When intermetallic Nb$_5$Fe (space group C2/m) (constrained to the Zr$_5$Fe lattice) is calculated with GGA-PBEsol, the theoretical bandgap is 0.00 eV. We ran HSE06 hybrid DFT on CaSn$_2$Te$_3$ (calcium tin telluride) (space group P-3m1) (-2% equibiaxial strain in (0001)) and found that its theoretical bandgap is 0.95 eV.